Calculated properties

gas-phase reaction e + InF(NH2)2 → NH2⁺ + InF(NH2) + 2e by B2GP-PLYP-D3(BJ)//ωB97X-D3(BJ) (remark: not checked against measurements) -> thermochemical threshold at 0 K 14.02 eV